Computed values

According to HSE, a C atom (bonded to 2 C at 1.64 to 1.65 Å and 1 Si at 1.82 Å; 0.7 Å from the defect's centre; 1.2 Å into the 4H-SiC from the interface) at a Si vacancy (charge -2; 0.7 Å into the 4H-SiC from the interface) in a stack of SiO₂/4H-SiC(112̄0) interface (remark: one small model of the interface; atoms move off their sites; not converged with the cell's size) has a ground-state intrinsic atomic orbital (IAO) charge on the carbon atom of -0.47 e.